Simulation summary

With DFT-r2SCAN, we obtain for a Ga atom (bonded to 4 O; 3.22 Å from the defect) at an O vacancy (charge +2; the missing O was bonded to 1 In and 2 Ga; nearest metals Ga at 1.9 Å, In at 2.2 Å, Ga at 2.3 Å, Ga at 3.2 Å and Ga at 3.3 Å) in In-Ga-O in the amorphous phase (In:Ga at. ratio 1:5) (remark: such values missed their lab check; a learned potential made the glass) a C_Q(⁷¹Ga) of -7.7 MHz and an asymmetry ηQ of the quadrupole coupling tensor of 0.27.